DFT results

Q: What does HSE06 give for H on the O site (H<sub>O</sub>) in wurtzite BeO (P6<sub>3</sub>mc) (1 in 36) (remark: doubtful: it includes the strain energy of another functional's geometry)?
A: The energy of substitution is 9.36 eV.

Q: What does r2SCAN give for Pb on the Ag site (Pb<sub>Ag</sub>) (site 2 of 2) in Ag<sub>2</sub>SbAlTe<sub>4</sub> (I-4) (1 in 10)?
A: The a is 6.438 Å, the lattice constant c is 13.29 Å, the average bond length at the dopant site (4 nearest neighbors) is 3.157 Å and the change in average atomic volume is 1.246 %.

Task: estimate the r2SCAN+rVV10 result for the (001) surface of Mn2Fe (C2/c) (9.8 Å film).
Answer: work function Φ 5.08 eV

Q: What does HLE17 give for Ag on the Ca site (Ag<sub>Ca</sub>) in a sheet of CaMgSbI (1 in 8) (remark: doubtful)?
A: The work function Φ is 7.28 eV.

Task: estimate the r2SCAN0 result for Mo on the vanadium site (Mo<sub>V</sub>) (4-fold site) in MgV<sub>4</sub>O<sub>10</sub> (P-1) (1 in 8).
Answer: calculated energy separation between the highest filled and lowest empty states 3.207 eV, net spin magnetisation per cell 5 μ_B and largest single-site spin moment (m<sub>max</sub>) 1.579 μ_B

Task: estimate the vdW-DF-cx result for Ti<sub>3</sub>InN (010) (C2/m) (6.2 Å film) (remark: doubtful: it includes the strain energy of another functional's geometry).
Answer: surface energy 2.01 J/m2

Task: estimate the LDA result for Li<sub>2</sub>O (110) (P4<sub>2</sub>/mnm) (12.1 Å film).
Answer: calculated E<sub>g</sub>^dir 2.202 eV

Q: What does HSE06 give for the (100) surface of InAl4P5 (I-4) (4.4 Å film)?
A: The calculated E<sub>g</sub>^dir is 1.508 eV.

Task: estimate the PET-OMAD-S (machine-learned potential) result for a neutral Sn monovacancy (V<sub>Sn</sub>) (next to 6 S) in a sheet of Sn<sub>4</sub>TeS<sub>7</sub> (36-atom cell, from the pure elements).
Answer: energy of formation 3.75 eV

Task: estimate the optB88-vdW result for CsK3Au2Sb2 (Pm).
Answer: calculated width of the largest electronic gap close to E<sub>F</sub> 0.835 eV and calculated energy separation between the highest filled and lowest empty states 0.835 eV

Q: What does r2SCAN+SOC give for In<sub>2</sub>Al<sub>2</sub>AsSb<sub>3</sub> (P1) (remark: doubtful: it includes the strain energy of another functional's geometry)?
A: The enthalpy of formation is -0.29 eV atom⁻¹.

Q: What does HSE06 give for Rh5NiAl4 (P4/mmm) (remark: doubtful: it includes the strain energy of another functional's geometry)?
A: The enthalpy of formation is -1.13 eV atom⁻¹.

Task: estimate the PBEsol result for Nb<sub>2</sub>Si (100) (I4/mcm) (9.2 Å film).
Answer: work function Φ 3.70 eV

Task: estimate the r2SCAN result for YFeGe<sub>2</sub> (R-3m) (remark: not the ground state; doubtful).
Answer: average volume per atom 18.3 A^3/atom

Q: What does PBEsol+D3(BJ) give for Rb4Al5In (Imm2) (remark: doubtful: it includes the strain energy of another functional's geometry)?
A: The enthalpy of formation is 0.07 eV atom⁻¹.

Task: estimate the r2SCAN result for V<sub>3</sub>W<sub>5</sub> (110) (P4/mmm) (8.7 Å film).
Answer: nearest-neighbor distance averaged over all atoms 2.609 Å, distance between the top and bottom atomic planes of the slab 6.514 Å and shortest interatomic distance d<sub>min</sub> 2.588 Å